DFT results

Compound	Symmetry	Case	Theory	Remark	Overall ΔE per removed atom [eV]
fluorinated m-ZrO2(-111), F areal density 18.0 × 10¹⁴ cm⁻²	-	reaction Zr* + 4 F* + SiBr4(g) → Zr vacancy + ZrF3Br(g) + SiFBr3(g) at a top Zr atom (originally bonded to already come out onto the surface, 6.4 Å from its site, and has 6 F), for a reconstructed variant of the surface, lateral cell area 1.33 nm²	rev-vdW-DF2//r2SCAN+rVV10	r2SCAN+rVV10 missed its lab check on which materials etch; the surface has many rebuilt forms, and lower ones may exist; the surface is metastable, as it has a lower form	1.76
(0001) surface of LaF3	-	reaction La* + 3 F* + HNMe2(g) → La vacancy + LaF2(NMe2)(g) + HF(g) at a top La atom (originally bonded to 9 F), surface area of 1.33 nm² per cell	HSE06-D3(BJ)//r2SCAN+rVV10	r2SCAN+rVV10 missed its lab check on which materials etch	7.30
bulk HfF4	C2/c	etch reaction HfF4(s) + 3 H(Me2amd)(g) → HfF(Me2amd)3(g) + 3 HF(g) (Me2amd = N,N'-dimethylacetamidinate)	rev-vdW-DF2//r2SCAN+rVV10	only r2SCAN+rVV10 has a lab check's verdict	3.29
NiCl2 (bulk)	R-3m	etch reaction NiCl2(s) + N2H4(g) → NiCl2(N2H4)(g)	ωB97M-V//r2SCAN+rVV10	only r2SCAN+rVV10 has a lab check's verdict	1.32
bulk LiF	Fm-3m	etch reaction LiF(s) + H(Me2amd)(g) → Li(Me2amd)(g) + HF(g) (Me2amd = N,N'-dimethylacetamidinate)	HSE06-D3(BJ)//r2SCAN+rVV10	only r2SCAN+rVV10 has a lab check's verdict	3.50
(001) surface of SnF4	-	reaction Sn* + 4 F* + SiH4(g) → Sn vacancy + SnHF3(g) + SiH3F(g) at a top Sn atom (originally bonded to 6 F), surface area of 1.65 nm² per cell	rev-vdW-DF2//r2SCAN+rVV10	r2SCAN+rVV10 missed its lab check on which materials etch	2.25
bulk Al2O3	R-3c	etch reaction 1/2 Al2O3(s) + 3 HCOOH(g) → Al(HCOO)3(g) + 1.5 H2O(g)	HSE06-D3(BJ)//r2SCAN+rVV10	only r2SCAN+rVV10 has a lab check's verdict	0.96
HfF4(100) plus one HfF4 unit	-	reaction Hf* + 4 F* + 3 SiBr4(g) → HfFBr3(g) + 3 SiFBr3(g) at the added Hf atom (originally bonded to 6 F), surface area of 1.52 nm² per cell	RPBE//r2SCAN+rVV10	r2SCAN+rVV10 missed its lab check on which materials etch	-0.81